Calculated properties

transition-state theory on r²SCAN+rVV10 gives the reaction [C5H7O2]* + Mo(C6H6)2 → [C5H7O2]Mo(C6H6)* + C6H6 at a full inhibitor layer of acetylacetone (enol) (bound by Hacac → C5H7O2* + ½ H2; 3.4 per nm²), less one molecule per cell, on pristine (100) surface of TiN (1.78 nm² cell, gas at 10 Pa) (remark: not checked against measurements; a structure isn't fully relaxed; the top may be a constrained point on the way into the layer; with estimated vibrations) a log10 of the reactive sticking coefficient at 250 °C of -12.0.